Computed values

Crystal & System & Method & Greatest force pulling the SiH back [eV/Å] & Rise of the SiH at the greatest force [Å] & Angle of its flight from the normal (as the SiH comes clear) [degrees] & Kinetic energy of its lateral motion (as the SiH comes clear) [eV] & Kinetic energy of its rotation and vibration (as the SiH comes clear) [eV] & Kinetic energy of the slab (as the SiH comes clear) [eV] \\
\hline
initially bare Si(111), with adatoms and rest atoms (2×2), then modified (added H: 2.6 per nm²) & recoil ejection of SiH from the surface, one run with SiH recoiling as a unit at an initial 8.937 eV along the outward normal, bound to the surface by 3 Si–Si bonds, its Si starting 2.86 Å below the uppermost atom, 1.54 nm² supercell at 0 K & r²SCAN molecular dynamics & 5.12 & 1.14 & 16 & 0.02 & 0.33 & 0.80 \\